Calculated properties

* RhSr₂BaO₅(010) surface (Immm), 11.9 Å film: r2SCAN magnetization M 0.11 Bohr magnetons per atom
* tetragonal FeSi₂, Ag incorporated on the Si sublattice (AgSi), 1 in 16: r2SCAN+SOC density of states N(E) averaged over approximately E_F ± 0.4 eV 0.270 states/eV per atom
* Pd₃CuCo₁₂ (P6̄m2): r2SCAN heat of formation 0.05 eV/atom
* GaInSe₂ (P3m1), Br incorporated on the Se sublattice (BrSe) (site 4 of 4), 1 in 16: rev-vdW-DF2 (remark: doubtful) net magnetic moment of the simulation cell (spin only) 0.107 Bohr magnetons, highest spin moment of any atom 0.004 Bohr magnetons
* PbSrSe₂ (R3̄m), neutral Cu in an interstitial position (Cuᵢ), 28-atom cell, from the pure elements: r2SCAN ΔE_f 2.28 eV
* NbMoO4 (I-4m2), (100) surface, 6.0 Å film: HSE06 density of states N(E) averaged over approximately E_F ± 0.2 eV 0.216 states/eV per atom
* Pt₅CoSc₃La₆ (C2/m), far pair: mBEEF density of states N(E) averaged over approximately E_F ± 0.4 eV 0.958 states/eV per atom
* MoWS₂Se₂ (Pmn2₁), Ga incorporated on the W sublattice (GaW), 1 in 4: rVV10 substitution energy E_sub 3.75 eV
* SnTi₃O₈ (Immm): PBEsol average electron effective mass 0.79 m₀
* Ir₂SrAs₂ (I4/mmm), Sn incorporated on the As sublattice (SnAs), 1 in 10: HSE06 density of states N(E) averaged over approximately E_F ± 0.4 eV 0.317 states/eV per atom
* SnTiK₂O₆ (P4mm): r2SCAN length of lattice vector a 3.734 Å, c 11.32 Å
* V3PdCu (I4mm), (110) surface, 8.5 Å film: optPBE-vdW density of states N(E) averaged over approximately E_F ± 0.2 eV 1.039 states/eV per atom